Computed values

- monoclinic B1 Ca2 Ir2 Si2 in C2/m, No. 12: r²SCAN states at Fermi level with spin-orbit coupling 0.22 per eV per atom, cohesive energy with spin-orbit coupling 5.49 eV/atom
- triclinic C18H20CuN2O4 in P-1, No. 2: r2SCAN+rVV10 effective density of valence states at 300 K 1.6e+20 per cm³, distance to the next valence band of its spin 0.06 eV, distance to the valence top of the other spin 0.08 eV
- orthorhombic Ge1 La3 Sb1 in Cmcm, No. 63: r2SCAN+rVV10 energy of formation -1.02 eV per atom
- tetragonal Co1 Mn1 O6 Te1 in P42nm, No. 102: r2SCAN+U shifted to the HSE06 gap refractive index at long wavelengths 2.66, electronic permittivity 7.09, refractive index at 589 nm 3.33, birefringence at long wavelengths 0.075, birefringence at 589 nm 0.346, onset of direct absorption at 1 per μm 1.40 eV
- TlMnVBr6 in C2: r2SCAN+U+rVV10 volume 31.2 Å³ per atom
- cubic hafnium indium sulfide (Hf6In2S) in Fm-3m, No. 225: r²SCAN nearest neighbours (Hf–S) 2.47 Å, nearest neighbours (Hf–In) 3.25 Å
- hexagonal intermetallic ZrAuAl in P-6m2, No. 187: r²SCAN electrons per atom (filled shells, Zr 4d) 3.1, band centre from the Fermi level (filled shells, Zr 4d) -2.06 eV, electrons per atom (filled shells, Au 5d) 9.5, band centre from the Fermi level (filled shells, Au 5d) -5.42 eV, electrons per atom (filled shells, Al 3p) 2.5, band centre from the Fermi level (filled shells, Al 3p) -2.85 eV
- trigonal bismuth aluminum tantalum oxide (BiAlTaO6) in P312, No. 149: r²SCAN permittivity at 633 nm (ε1) 5.2, permittivity at 633 nm (ε2) 4.1
- cubic magnesium zinc germanide (MgZn4Ge) in F-43m, No. 216: r²SCAN energy of formation 0.07 eV per atom
- Ni8SbAs2 in C2/m: r²SCAN unscreened plasma energy of free electrons 3.36 eV, least unscreened plasma energy over polarisations 2.87 eV, lowest plasmon 18.82 eV, plasmonic quality −ε1/ε2 at 633 nm 0.18, sunlight absorbed by an opaque piece 42 %, daylight through a 10 nm film 27 %
- Ca2MgSn9 in P4/mmm: r²SCAN volume 26.3 Å³ per atom
- tetragonal Cl2 Cs1 F2 Rb1 in I4mm, No. 107: r²SCAN distance to the next valence band 0.00 eV
- CrSO4·5H2O in P-1: r2SCAN+U+rVV10 shifted to the HSE06 gap refractive index at long wavelengths 1.53, electronic permittivity 2.35, refractive index at 589 nm 1.54, birefringence at long wavelengths 0.017, birefringence at 589 nm 0.017, Abbe number 79
- tetragonal lanthanum silver zinc silicide (La2AgZn4Si3) in P-4m2, No. 115: r²SCAN resistivity times mean free path along worst axis 85.7 ×10⁻¹⁶ Ω m²
- rhombohedral lithium beryllium phosphide (LiBe4P3) in R-3m, No. 166: r²SCAN mean electron mass 0.37 electron masses
- hexagonal Sb1 Sc2 Se1 in P-6m2, No. 187: r²SCAN colour CIELAB (L*) 65, colour CIELAB (a*) 1, colour CIELAB (b*) 2, colour CIELAB (C*) 3
- monoclinic As1 Ba1 Rb1 Se4 in P21/m, No. 11: r2SCAN+rVV10 shifted to the HSE06 gap refractive index at 589 nm (at 47° from c) 2.42, refractive index at 589 nm (at 28° from a) 2.48, refractive index at 589 nm (along b) 2.62
- tetragonal intermetallic Zr2AuAl2 in P4/mbm, No. 127: r²SCAN colour CIELAB (L*) 77, colour CIELAB (a*) 1, colour CIELAB (b*) -1, colour CIELAB (C*) 2
- monoclinic Ba1 F10 S2 in C2/c, No. 15: r2SCAN+rVV10 shifted to the HSE06 gap refractive index at 589 nm (at 17° from a) 1.53, refractive index at 589 nm (along b) 1.57, refractive index at 589 nm (at 35° from c) 1.63
- orthorhombic Gd2 O4 Si1 Te1 in Pbcm, No. 57: r²SCAN elastic constant (C11) 224 GPa, elastic constant (C12) 95.0 GPa, elastic constant (C13) 72.4 GPa, elastic constant (C22) 197 GPa, elastic constant (C23) 69.1 GPa, elastic constant (C33) 183 GPa
- orthorhombic potassium cobalt oxide (K2CoO3) in Cmcm, No. 63: r2SCAN+U field gradient Vzz (K) -2.12 ×10²¹ V/m², field gradient's asymmetry (K) 0.10, quadrupole coupling size (K) 3.08 MHz, highest NQR line (K) 1.55 MHz, field gradient Vzz (Co) 7.16 ×10²¹ V/m², field gradient's asymmetry (Co) 0.16
- tetragonal intermetallic Ni2CuZn in P4/mmm, No. 123: r²SCAN mean Bader charge (Ni) -0.13 e, mean Bader charge (Cu) -0.03 e, mean Bader charge (Zn) 0.30 e
- triclinic intermetallic NbVCo3 in P-1, No. 2: r²SCAN energy of formation -0.03 eV per atom
- rocksalt tin antimonide in Fm-3m, No. 225, 121Sb Mössbauer spectroscopy: r2SCAN+rVV10 isomer shift against InSb (Sb) -1.33 mm/s, quadrupole coupling (Sb) 0.00 mm/s
- La12Co6Zn in Im-3: r²SCAN mean Bader charge (La) 0.82 e, mean Bader charge (Co) -1.31 e, mean Bader charge (Zn) -1.45 e
- monoclinic yttrium scandium palladium antimonide (YScPd2Sb2) in Pm, No. 6: r²SCAN volume 22.5 Å³ per atom
- CsRbSn2Bi2 in P3m1: r2SCAN+rVV10 volume 41.4 Å³ per atom
- monoclinic C8H12N2NiO4S2 in P21, No. 4: r2SCAN+rVV10 elastic constant (C11) 42.8 GPa, elastic constant (C12) 6.7 GPa, elastic constant (C13) 13.5 GPa, elastic constant (C22) 33.7 GPa, elastic constant (C23) 2.8 GPa, elastic constant (C33) 29.5 GPa
- tetragonal cerium rhodium silicide (CeRhSi3) in I4mm, No. 107: r²SCAN states at the Fermi level per eV per atom of its element (Ce 5d) 0.25, states at the Fermi level per eV per atom of its element (Ce 4f) 0.87, states at the Fermi level per eV per atom of its element (Rh 4d) 0.22, states at the Fermi level per eV per atom of its element (Si 3p) 0.16
- monoclinic lithium rhodium tin oxide (Li4RhSnO6) in C2, No. 5: r2SCAN shifted to the HSE06 gap refractive index at 589 nm (at 5° from a) 1.24, refractive index at 589 nm (nearly perpendicular to the ab plane) 2.19, refractive index at 589 nm (along b) 4.20
- cubic intermetallic TiTaCrCo in F-43m, No. 216: r²SCAN mean Bader charge (Ti) 1.26 e, mean Bader charge (Ta) 0.43 e, mean Bader charge (Cr) -0.51 e, mean Bader charge (Co) -1.18 e
- double perovskite NaLa2OsO6: r²SCAN hole mass (at 26° from [101]) 2.8 m_e, hole mass (along b) 4.5 m_e, hole mass (at 9° from [10−1]) 7.5 m_e